intermetallic FeCu4CoAl6 (#38)
functional: DFT (r2SCAN)
calculated bandgap: 0.00 eV

W2ReSSe5 (#8), biaxially strained by +3% in the (001) plane
functional: r2SCAN+rVV10
calculated bandgap: 0.00 eV

CS2 (#136)
functional: HSE06+D3
calculated bandgap: 4.06 eV

BaAg2GeS3Se (#4)
functional: DFT (PBEsol)
calculated bandgap: 0.44 eV